Simulation summary

monoclinic Mo₂Te₃S (space group Cm) / rev-vdW-DF2 / a-axis length: 28.34 Å / length of lattice vector b: 3.439 Å / lattice constant c: 5.940 Å / crystal density: 7.101 g/cc / average nearest-neighbor distance: 2.572 Å / conventional unit-cell parameter β: 101.4 deg
orthorhombic Cs₂Pb₂Br₃Cl₃ (space group Fmmm) / PBE+D3(BJ) (remark: doubtful: it includes the strain energy of another functional's geometry) / enthalpy of mixing ΔH_mix from the Pm3̄m end members CsPbBr₃ and CsPbCl₃: 2.687 meV per atom